DFT results

We ran r2SCAN meta-GGA on monoclinic B3Al2As5 (100) [C2] (4.1 Å thick) and found that its nearest-neighbor distance averaged over all atoms is 2.086 angstrom, its film thickness t from the outermost nuclear positions is 2.972 angstrom and its smallest interatomic separation is 2.011 angstrom.

We ran optB88-vdW on a sheet of α-TiCl3 [R-3] (2 layers) and found that its average DOS within approximately ±0.2 eV of the Fermi level is 0.720 states/eV per atom, its spin polarization around the Fermi energy is 99.99 % and its maximum site-projected spin moment is 0.928 μ_B.

We ran SCAN on a neutral O interstitial in Bi2O2Se [I4/mmm] (25-atom cell, from the pure elements) (remark: doubtful: it includes the strain energy of another functional's geometry) and found that its formation energy is -0.8 eV.

We ran DFT (PBE) on the (001) surface of RuNiGeSi [P21] (9.4 Å film) and found that its E_vac − EF is 4.5 eV.